{"formula": "InGaAl₈As₁₀", "sg": "Cm", "xc": "HSE06@PBE", "calculated E_g^dir [eV]": 1.951}
{"formula": "Bi₂O₂Te", "sg": "R3m", "xc": "TASK", "calculated E_g^dir [eV]": 0.992}
{"formula": "CdHgZnS₃", "sg": "Imm2", "xc": "HSE06@PBE", "calculated E_g^dir [eV]": 1.734}
{"formula": "SrHF", "sg": "F4̄3m", "case": "+1.5% biaxial strain in the (001) plane", "xc": "HSE06@PBE", "calculated E_g^dir [eV]": 5.917}
{"formula": "Sn₅Ge₇", "sg": "C2", "case": "+3% biaxial strain in the (010) plane", "xc": "HSE06", "calculated E_g^dir [eV]": 0.305}
{"formula": "ordered Ge₀.₁₈₇₅Si₀.₈₁₂₅", "sg": "Cm", "case": "+2% uniaxial strain along [100]", "xc": "PBE0@PBE", "calculated E_g^dir [eV]": 1.749}
{"formula": "Ge₂SbGaS₅", "sg": "P3m1", "xc": "HSE06", "calculated E_g^dir [eV]": 0.827}
{"formula": "InGaAlSb₃", "sg": "P3m1", "case": "-2% uniaxial strain along [1-100]", "xc": "MS2", "remark": "doubtful: the gap is so narrow that the bands may be crossed or inverted", "calculated E_g^dir [eV]": 0.038}
{"formula": "InF3", "sg": "P-3m1", "xc": "HSE06", "calculated E_g^dir [eV]": 5.947, "expt.": "InF3 (R-3c): band gap = 8.2 eV"}
{"formula": "calcite CaCO3", "sg": "R-3c", "xc": "PBE0", "calculated E_g^dir [eV]": 8.026}
{"formula": "TiSiC2", "sg": "P3m1", "case": "on the lattice of ZrSiC2", "xc": "rev-vdW-DF2", "calculated E_g^dir [eV]": 0.692}
{"formula": "Al2PAs", "sg": "Pmn21", "case": "on the lattice of Ga2PAs", "xc": "HSEsol", "calculated E_g^dir [eV]": 2.310}